| Compound | Case | Theory | Remark | Result |
|---|---|---|---|---|
| clean m-HfO₂(001) | C atom (bonded to 2 H and C, and to O of the surface) of intact adsorbed C2H4, coverage 0.95 per nm² | r²SCAN+rVV10 | the surface is metastable, as it has a lower form; a bond of the surface opens | shortest bond length C-H 1.09 Å; longest bond length C-H 1.10 Å; bond length C-C 1.52 Å; bond length C-O (to the surface) 1.46 Å; height above the adsorbate-free surface's top heavy atom 1.2 Å |
| Ru(0001) with one hcp-bound O atom per four top-layer Ru atoms (2×2 periodicity) | C atom (bonded to 2 H, O and C; one of 3 alike) of intact adsorbed (3-aminopropyl)triethoxysilane, coverage 0.57 per nm² | r²SCAN+rVV10 | - | shortest bond length C-H 1.09 Å; longest bond length C-H 1.10 Å; bond length C-O 1.44 Å; bond length C-C 1.51 Å; height above the adsorbate-free surface's top heavy atom 3.7 Å |
| bare W(110) | C atom (bonded to 3 H and Al) of intact adsorbed AlMe2(OiPr), coverage 0.88 per nm² | r²SCAN+rVV10 | at best metastable, as a reacted form is lower | shortest bond length C-H 1.09 Å; longest bond length C-H 1.10 Å; bond length C-Al 1.96 Å; height above the adsorbate-free surface's top heavy atom 3.9 Å |
| hydroxylated α-Al₂O₃(0001) termination with 15.3 μ-OH/nm² | C atom (in C6H14AlO2; bonded to 3 H and C; one of 4 alike) of the adsorbed product of the step O-H* + Al(OiPr)3 → O-Al(OiPr)2* + iPrOH, coverage 0.73 per nm² | r²SCAN+rVV10 | the product may have lower forms | shortest bond length C-H 1.09 Å; longest bond length C-H 1.10 Å; bond length C-C 1.53 Å; height above the adsorbate-free surface's top heavy atom 3.2 Å |